Compound & Symmetry & Case & Method & Result \\
\hline
lutetium nickel phosphide (LuNiP) & F4̄3m & - & PBE+U & bulk modulus 118 GPa \\
ordered In₀.₁₂₅Ga₀.₆₂₅Sc₀.₂₅N & P4̄2m & - & DFT (PBEsol) & volume 12.5 Å³ per atom \\
HfCoGe2Si2 & R3m & - & optB88-vdW & density of states within about 0.2 eV of the Fermi level 0.293 states/eV per atom \\
perovskite YGaO₃ & Pnma & - & DFT (PBEsol) & theoretical smallest direct gap 3.979 eV \\
vanadium nitride (VN) & P6₃/mmc & biaxial ε∥ = -1%, (0001) plane & PET-OMat-S (machine-learned potential) & lowest optical phonon at the zone centre (negative if imaginary) 269.8 cm⁻¹ \\
S1 Se1 W1 & - & 2D sheet & HSE06@PBE & electron affinity 3.29 eV \\
tantalum vanadium oxide (TaVO₅) & Pm & at 15 gigapascals & GW (G0W0 from PBE) & theoretical smallest direct gap 2.736 eV \\
tungsten titanium silicide (W₃TiSi₅) & Cm & - & rev-vdW-DF2 & volume 14.1 Å³ per atom \\
TiNb₃Ru₄ intermetallic & P4/mmm & (001) biaxial strain, ε∥ = -3.6%, ε⊥ = 0 & DFT (PBEsol) & theoretical band gap 0.00 eV \\
NbAl₅ intermetallic & R3̄c & - & DFT (PBEsol) & density 3.925 g/cm³; mean distance to the nearest neighbour 2.737 Å; lattice constant a 5.019 Å; lattice constant c 26.51 Å; mean distance from the Nb site to its 12 nearest neighbours 2.827 Å \\
tetragonal CaTiO₃ & I4/mcm & uniaxial strain ∥ [110]: -3%, transverse dimensions constant & DFT (r2SCAN) & mean distance to the nearest neighbour 2.022 Å; shortest distance from O to its first shell of neighbours 1.904 Å; longest distance from O to its first shell of neighbours 1.951 Å \\
Al2 B2 N3 Sb1 & P6̄m2 & - & rev-vdW-DF2 & density of states within about 0.2 eV of the Fermi level 0.491 states/eV per atom \\